DFT results

When Ge2AsP in Amm2 is calculated with MS2 (remark: doubtful: it includes the strain energy of another functional's geometry), the ΔEf is 0.06 eV/atom.
We ran PBEsol+DMFT on HfFePd6 intermetallic in P4/mmm (-0.8% biaxial strain in the (001) plane) and found that its largest local d moment surviving at long times in the paramagnet is 3.008 μ_B and its instantaneous d-shell moment (maximum over sites) is 3.109 μ_B.
When Pt5PbP in P4/mmm (+2.4% biaxial strain in the (110) plane) is calculated with r2SCAN+rVV10, the average DOS within approximately ±0.2 eV of the Fermi level is 0.357 states/eV per atom, the strain energy is 20.80 meV per atom and the average in-plane stress (σxx + σyy)/2 (tensile > 0) is 8.149 GPa.
We ran GGA-PBEsol on C13H11Br2N2Sb in Cm (at 4 GPa) and found that its lowest optical phonon frequency at Γ (imaginary shown as negative) is 65.37 cm-1, its mean electronic dielectric constant ε∞ is 4.574 and its long-wavelength refractive index n∞ averaged over polarisation directions is 2.139.